First-principles data

compound & symmetry & system & theory & lattice constant a [Å] & lattice constant c [Å] & mean distance from the doped site to its 6 nearest neighbours [Å] & change in volume per atom [%] \\
\hline
hafnium zirconium titanium nitride HfZrTiN3 & P3m1 & Ta-on-Zr substitution (TaZr), substituted fraction x = 1/4 & PBEsol & 3.124 & 7.616 & 2.216 & -1.106 \\